Calculated properties

[r2SCAN+rVV10] GdCuI (C2/m): DOS(E_F) (with SOC) = 0.19 per eV per atom